Simulation summary

Q: What does r2SCAN+SOC give for electrons in K4Ru(NO2)6 in R-3 (remark: The electrons are so heavy that they may hop rather than move in bands, which the calculation assumes)?
A: The Seebeck coefficient S at T = 900 K and doping concentration 1e+18 cm⁻³ is -830 μV K⁻¹, the Seebeck coefficient S at T = 900 K and doping concentration 1e+19 cm⁻³ is -632 μV K⁻¹, the Seebeck coefficient S at T = 900 K and doping concentration 1e+20 cm⁻³ is -433 μV K⁻¹ and the Seebeck coefficient S at T = 900 K and doping concentration 1e+21 cm⁻³ is -231 μV K⁻¹.

Task: estimate the HSE06+SOC result for electrons in Sr3WN4 in Pmn21.
Answer: Seebeck coefficient S at T = 900 K and doping concentration 1e+18 cm⁻³ -643 μV K⁻¹, Seebeck coefficient S at T = 900 K and doping concentration 1e+19 cm⁻³ -445 μV K⁻¹, Seebeck coefficient S at T = 900 K and doping concentration 1e+20 cm⁻³ -251 μV K⁻¹ and Seebeck coefficient S at T = 900 K and doping concentration 1e+21 cm⁻³ -94 μV K⁻¹

Q: What does r2SCAN+SOC give for electrons in ZnGa2S4 in P-42m?
A: The Seebeck coefficient S at T = 900 K and doping concentration 1e+18 cm⁻³ is -491 μV K⁻¹, the Seebeck coefficient S at T = 900 K and doping concentration 1e+19 cm⁻³ is -300 μV K⁻¹ and the Seebeck coefficient S at T = 900 K and doping concentration 1e+20 cm⁻³ is -160 μV K⁻¹.

Task: estimate the r2SCAN+SOC result for electrons in Mg2AsPO7 in Cm.
Answer: Seebeck coefficient S at T = 900 K and doping concentration 1e+18 cm⁻³ -552 μV K⁻¹, Seebeck coefficient S at T = 900 K and doping concentration 1e+19 cm⁻³ -355 μV K⁻¹ and Seebeck coefficient S at T = 900 K and doping concentration 1e+20 cm⁻³ -170 μV K⁻¹

Q: What does HSE06+SOC give for conduction electrons in GeO in Pmn2_1?
A: The Seebeck coefficient S at T = 900 K and doping concentration 1e+18 cm⁻³ is -654 μV K⁻¹, the Seebeck coefficient S at T = 900 K and doping concentration 1e+19 cm⁻³ is -456 μV K⁻¹, the Seebeck coefficient S at T = 900 K and doping concentration 1e+20 cm⁻³ is -262 μV K⁻¹ and the Seebeck coefficient S at T = 900 K and doping concentration 1e+21 cm⁻³ is -99 μV K⁻¹.

Q: What does r2SCAN+SOC give for hole carriers in Ag2CaSiTe4 in I-42m?
A: The Seebeck coefficient S at T = 900 K and doping concentration 1e+18 cm⁻³ is 684 μV K⁻¹, the Seebeck coefficient S at T = 900 K and doping concentration 1e+19 cm⁻³ is 486 μV K⁻¹, the Seebeck coefficient S at T = 900 K and doping concentration 1e+20 cm⁻³ is 294 μV K⁻¹ and the Seebeck coefficient S at T = 900 K and doping concentration 1e+21 cm⁻³ is 128 μV K⁻¹.

Q: What does r2SCAN+SOC give for electrons in BaZrWO6 in P-31c?
A: The Seebeck coefficient S at T = 900 K and doping concentration 1e+18 cm⁻³ is -814 μV K⁻¹, the Seebeck coefficient S at T = 900 K and doping concentration 1e+19 cm⁻³ is -615 μV K⁻¹, the Seebeck coefficient S at T = 900 K and doping concentration 1e+20 cm⁻³ is -417 μV K⁻¹ and the Seebeck coefficient S at T = 900 K and doping concentration 1e+21 cm⁻³ is -218 μV K⁻¹.

Q: What does HSE06+SOC give for hole carriers in C8H8CaO8 in P-1 (remark: The holes are so heavy that they may hop rather than move in bands, which the calculation assumes)?
A: The Seebeck coefficient S at T = 900 K and doping concentration 1e+18 cm⁻³ is 767 μV K⁻¹, the Seebeck coefficient S at T = 900 K and doping concentration 1e+19 cm⁻³ is 568 μV K⁻¹, the Seebeck coefficient S at T = 900 K and doping concentration 1e+20 cm⁻³ is 369 μV K⁻¹ and the Seebeck coefficient S at T = 900 K and doping concentration 1e+21 cm⁻³ is 166 μV K⁻¹.

Q: What does r2SCAN+SOC give for conduction electrons in AlLaTe2 in Pm (remark: The undoped crystal's own electrons and holes change the coefficient by 10 μV/K or more up to 10¹⁸ per cm³ at 600 K and up to 10¹⁹ at 900 K, and the second set's often at heavier doping and lower temperature too. Those values, of which some even have their sign reversed, hang on the gap, and on giving electrons and holes the same relaxation time. r2SCAN usually makes a gap too narrow. HSE06 gives these bands a gap of 0.56 eV)?
A: The Seebeck coefficient S at T = 900 K and doping concentration 1e+18 cm⁻³ is 28 μV K⁻¹, the Seebeck coefficient S at T = 900 K and doping concentration 1e+19 cm⁻³ is -327 μV K⁻¹, the Seebeck coefficient S at T = 900 K and doping concentration 1e+20 cm⁻³ is -273 μV K⁻¹ and the Seebeck coefficient S at T = 900 K and doping concentration 1e+21 cm⁻³ is -126 μV K⁻¹.

Q: What does r2SCAN+SOC give for holes in LaBiO3 in R3c?
A: The Seebeck coefficient S at T = 900 K and doping concentration 1e+18 cm⁻³ is 854 μV K⁻¹, the Seebeck coefficient S at T = 900 K and doping concentration 1e+19 cm⁻³ is 656 μV K⁻¹, the Seebeck coefficient S at T = 900 K and doping concentration 1e+20 cm⁻³ is 457 μV K⁻¹ and the Seebeck coefficient S at T = 900 K and doping concentration 1e+21 cm⁻³ is 258 μV K⁻¹.

Q: What does r2SCAN+SOC give for hole carriers in Ti2CaSrO6 in Pmc2_1?
A: The Seebeck coefficient S at T = 900 K and doping concentration 1e+18 cm⁻³ is 875 μV K⁻¹, the Seebeck coefficient S at T = 900 K and doping concentration 1e+19 cm⁻³ is 676 μV K⁻¹, the Seebeck coefficient S at T = 900 K and doping concentration 1e+20 cm⁻³ is 478 μV K⁻¹ and the Seebeck coefficient S at T = 900 K and doping concentration 1e+21 cm⁻³ is 280 μV K⁻¹.

Task: estimate the HSE06+SOC result for conduction electrons in Sn2RuNiTa2 in I-42d.
Answer: Seebeck coefficient S at T = 900 K and doping concentration 1e+18 cm⁻³ -232 μV K⁻¹, Seebeck coefficient S at T = 900 K and doping concentration 1e+19 cm⁻³ -400 μV K⁻¹, Seebeck coefficient S at T = 900 K and doping concentration 1e+20 cm⁻³ -249 μV K⁻¹ and Seebeck coefficient S at T = 900 K and doping concentration 1e+21 cm⁻³ -94 μV K⁻¹

Q: What does HSE06+SOC give for conduction electrons in Na3As-type Rb3Sb?
A: The Seebeck coefficient S at T = 900 K and doping concentration 1e+18 cm⁻³ is -272 μV K⁻¹, the Seebeck coefficient S at T = 900 K and doping concentration 1e+19 cm⁻³ is -214 μV K⁻¹ and the Seebeck coefficient S at T = 900 K and doping concentration 1e+20 cm⁻³ is -85 μV K⁻¹.

Q: What does r2SCAN+SOC give for electrons in PtN2S2 in C2/m?
A: The Seebeck coefficient S at T = 900 K and doping concentration 1e+18 cm⁻³ is -825 μV K⁻¹, the Seebeck coefficient S at T = 900 K and doping concentration 1e+19 cm⁻³ is -626 μV K⁻¹, the Seebeck coefficient S at T = 900 K and doping concentration 1e+20 cm⁻³ is -428 μV K⁻¹ and the Seebeck coefficient S at T = 900 K and doping concentration 1e+21 cm⁻³ is -229 μV K⁻¹.

Q: What does HSE06+SOC give for holes in TlIn3S5 in C2/m?
A: The Seebeck coefficient S at T = 900 K and doping concentration 1e+18 cm⁻³ is 744 μV K⁻¹, the Seebeck coefficient S at T = 900 K and doping concentration 1e+19 cm⁻³ is 546 μV K⁻¹, the Seebeck coefficient S at T = 900 K and doping concentration 1e+20 cm⁻³ is 350 μV K⁻¹ and the Seebeck coefficient S at T = 900 K and doping concentration 1e+21 cm⁻³ is 174 μV K⁻¹.

Task: estimate the r2SCAN+SOC result for conduction electrons in defect chalcopyrite Ga2HgTe4 (remark: The undoped crystal's own electrons and holes change the coefficient by 10 μV/K or more up to 10¹⁸ per cm³ at 900 K, and the second set's often at heavier doping and lower temperature too. Those values hang on the gap, and on giving electrons and holes the same relaxation time. r2SCAN usually makes a gap too narrow. HSE06 gives these bands a gap of 1.25 eV).
Answer: Seebeck coefficient S at T = 900 K and doping concentration 1e+18 cm⁻³ -551 μV K⁻¹, Seebeck coefficient S at T = 900 K and doping concentration 1e+19 cm⁻³ -370 μV K⁻¹, Seebeck coefficient S at T = 900 K and doping concentration 1e+20 cm⁻³ -191 μV K⁻¹ and Seebeck coefficient S at T = 900 K and doping concentration 1e+21 cm⁻³ -76 μV K⁻¹

Task: estimate the HSE06+SOC result for holes in CuZn2AlS4 in I-42m.
Answer: Seebeck coefficient S at T = 900 K and doping concentration 1e+18 cm⁻³ 782 μV K⁻¹, Seebeck coefficient S at T = 900 K and doping concentration 1e+19 cm⁻³ 584 μV K⁻¹, Seebeck coefficient S at T = 900 K and doping concentration 1e+20 cm⁻³ 388 μV K⁻¹ and Seebeck coefficient S at T = 900 K and doping concentration 1e+21 cm⁻³ 204 μV K⁻¹

Q: What does HSE06+SOC give for hole carriers in ordered In1.5Ga0.5O3 in Cmc2_1?
A: The Seebeck coefficient S at T = 900 K and doping concentration 1e+18 cm⁻³ is 764 μV K⁻¹, the Seebeck coefficient S at T = 900 K and doping concentration 1e+19 cm⁻³ is 566 μV K⁻¹, the Seebeck coefficient S at T = 900 K and doping concentration 1e+20 cm⁻³ is 368 μV K⁻¹ and the Seebeck coefficient S at T = 900 K and doping concentration 1e+21 cm⁻³ is 169 μV K⁻¹.

Task: estimate the HSE06+SOC result for hole carriers in BeMgSi2As4 in I-4.
Answer: Seebeck coefficient S at T = 900 K and doping concentration 1e+18 cm⁻³ 681 μV K⁻¹, Seebeck coefficient S at T = 900 K and doping concentration 1e+19 cm⁻³ 483 μV K⁻¹, Seebeck coefficient S at T = 900 K and doping concentration 1e+20 cm⁻³ 292 μV K⁻¹ and Seebeck coefficient S at T = 900 K and doping concentration 1e+21 cm⁻³ 138 μV K⁻¹

Task: estimate the r2SCAN+SOC result for conduction electrons in Ba4MgC4N8F2 in P2_1/c.
Answer: Seebeck coefficient S at T = 900 K and doping concentration 1e+18 cm⁻³ -750 μV K⁻¹, Seebeck coefficient S at T = 900 K and doping concentration 1e+19 cm⁻³ -552 μV K⁻¹, Seebeck coefficient S at T = 900 K and doping concentration 1e+20 cm⁻³ -354 μV K⁻¹ and Seebeck coefficient S at T = 900 K and doping concentration 1e+21 cm⁻³ -162 μV K⁻¹

Task: estimate the HSE06+SOC result for electrons in Rb2C2O4 in Pbam.
Answer: Seebeck coefficient S at T = 900 K and doping concentration 1e+18 cm⁻³ -692 μV K⁻¹, Seebeck coefficient S at T = 900 K and doping concentration 1e+19 cm⁻³ -494 μV K⁻¹, Seebeck coefficient S at T = 900 K and doping concentration 1e+20 cm⁻³ -299 μV K⁻¹ and Seebeck coefficient S at T = 900 K and doping concentration 1e+21 cm⁻³ -126 μV K⁻¹

Task: estimate the r2SCAN+SOC result for conduction electrons in Li2KBO3 in Pnma.
Answer: Seebeck coefficient S at T = 900 K and doping concentration 1e+18 cm⁻³ -567 μV K⁻¹, Seebeck coefficient S at T = 900 K and doping concentration 1e+19 cm⁻³ -369 μV K⁻¹ and Seebeck coefficient S at T = 900 K and doping concentration 1e+20 cm⁻³ -183 μV K⁻¹

Task: estimate the r2SCAN+SOC result for hole carriers in wurtzite-derived Mg2PN3.
Answer: Seebeck coefficient S at T = 900 K and doping concentration 1e+18 cm⁻³ 760 μV K⁻¹, Seebeck coefficient S at T = 900 K and doping concentration 1e+19 cm⁻³ 562 μV K⁻¹, Seebeck coefficient S at T = 900 K and doping concentration 1e+20 cm⁻³ 366 μV K⁻¹ and Seebeck coefficient S at T = 900 K and doping concentration 1e+21 cm⁻³ 184 μV K⁻¹

Q: What does HSE06+SOC give for conduction electrons in TaO2 in I4_1/a?
A: The Seebeck coefficient S at T = 900 K and doping concentration 1e+18 cm⁻³ is -753 μV K⁻¹, the Seebeck coefficient S at T = 900 K and doping concentration 1e+19 cm⁻³ is -591 μV K⁻¹, the Seebeck coefficient S at T = 900 K and doping concentration 1e+20 cm⁻³ is -393 μV K⁻¹ and the Seebeck coefficient S at T = 900 K and doping concentration 1e+21 cm⁻³ is -199 μV K⁻¹.

Task: estimate the r2SCAN+SOC result for conduction electrons in MgSr2TeO6 in C2/m.
Answer: Seebeck coefficient S at T = 900 K and doping concentration 1e+18 cm⁻³ -535 μV K⁻¹, Seebeck coefficient S at T = 900 K and doping concentration 1e+19 cm⁻³ -339 μV K⁻¹ and Seebeck coefficient S at T = 900 K and doping concentration 1e+20 cm⁻³ -157 μV K⁻¹

Q: What does HSE06+SOC give for hole carriers in weberite-type Ag2Te2O7 (remark: The holes are so heavy that they may hop rather than move in bands, which the calculation assumes)?
A: The Seebeck coefficient S at T = 900 K and doping concentration 1e+18 cm⁻³ is -344 μV K⁻¹, the Seebeck coefficient S at T = 900 K and doping concentration 1e+19 cm⁻³ is -263 μV K⁻¹, the Seebeck coefficient S at T = 900 K and doping concentration 1e+20 cm⁻³ is 365 μV K⁻¹ and the Seebeck coefficient S at T = 900 K and doping concentration 1e+21 cm⁻³ is 241 μV K⁻¹.

Task: estimate the HSE06+SOC result for conduction electrons in Ru3Zr2Sb2 in R3m.
Answer: Seebeck coefficient S at T = 900 K and doping concentration 1e+18 cm⁻³ -20 μV K⁻¹, Seebeck coefficient S at T = 900 K and doping concentration 1e+19 cm⁻³ -663 μV K⁻¹, Seebeck coefficient S at T = 900 K and doping concentration 1e+20 cm⁻³ -487 μV K⁻¹ and Seebeck coefficient S at T = 900 K and doping concentration 1e+21 cm⁻³ -288 μV K⁻¹

Q: What does r2SCAN+SOC give for conduction electrons in AgLaBaSe3 in Cmcm?
A: The Seebeck coefficient S at T = 900 K and doping concentration 1e+18 cm⁻³ is -615 μV K⁻¹, the Seebeck coefficient S at T = 900 K and doping concentration 1e+19 cm⁻³ is -417 μV K⁻¹, the Seebeck coefficient S at T = 900 K and doping concentration 1e+20 cm⁻³ is -226 μV K⁻¹ and the Seebeck coefficient S at T = 900 K and doping concentration 1e+21 cm⁻³ is -72 μV K⁻¹.

Task: estimate the r2SCAN+SOC result for conduction electrons in In4HgP4S in R3m.
Answer: Seebeck coefficient S at T = 900 K and doping concentration 1e+18 cm⁻³ -326 μV K⁻¹ and Seebeck coefficient S at T = 900 K and doping concentration 1e+19 cm⁻³ -158 μV K⁻¹

Task: estimate the HSE06+SOC result for conduction electrons in SnZnAg2Te3S in Cm.
Answer: Seebeck coefficient S at T = 900 K and doping concentration 1e+18 cm⁻³ -169 μV K⁻¹, Seebeck coefficient S at T = 900 K and doping concentration 1e+19 cm⁻³ -261 μV K⁻¹ and Seebeck coefficient S at T = 900 K and doping concentration 1e+20 cm⁻³ -155 μV K⁻¹

Task: estimate the HSE06+SOC result for holes in BaSrZn2F8 in I-4.
Answer: Seebeck coefficient S at T = 900 K and doping concentration 1e+18 cm⁻³ 781 μV K⁻¹, Seebeck coefficient S at T = 900 K and doping concentration 1e+19 cm⁻³ 582 μV K⁻¹, Seebeck coefficient S at T = 900 K and doping concentration 1e+20 cm⁻³ 384 μV K⁻¹ and Seebeck coefficient S at T = 900 K and doping concentration 1e+21 cm⁻³ 189 μV K⁻¹

Q: What does r2SCAN+SOC give for holes in MgB12C2 in C2/c?
A: The Seebeck coefficient S at T = 900 K and doping concentration 1e+18 cm⁻³ is 739 μV K⁻¹, the Seebeck coefficient S at T = 900 K and doping concentration 1e+19 cm⁻³ is 541 μV K⁻¹, the Seebeck coefficient S at T = 900 K and doping concentration 1e+20 cm⁻³ is 344 μV K⁻¹ and the Seebeck coefficient S at T = 900 K and doping concentration 1e+21 cm⁻³ is 159 μV K⁻¹.